Crystal  Space group  System  Theory  Result
Cu7BeGe  Cm  (001) surface  DFT (r2SCAN)  surface energy 1.17 J m⁻²
hexagonal Ti2Ta2AlC3  P63mc  -  DFT (r2SCAN)  bulk modulus B 215 GPa
monoclinic Mg16TcSb7N24  Pm  no spin  r2SCANh  volume 13.3 Å^3/atom
monoclinic ordered Mg1.5Hg0.5SBr2  C2/m  -  hybrid DFT (HSE06)  magnetization M 0.00 μ_B/atom
tetragonal TaNi4Be  I4/mmm  -  DFT (r2SCAN)  magnetization M 0.00 μ_B/atom
triclinic Al3O4(OH)  P1  -  DFT (r2SCAN)  volume 8.1 Å^3/atom
monoclinic Ta7Nb2Au4C6  P2/m  -  DFT (r2SCAN)  formation energy -0.51 eV per atom
triclinic Cs2HgBe11NiHf12Te12  P1  -  r2SCAN+rVV10  total DOS at the Fermi energy 0.20 per eV per atom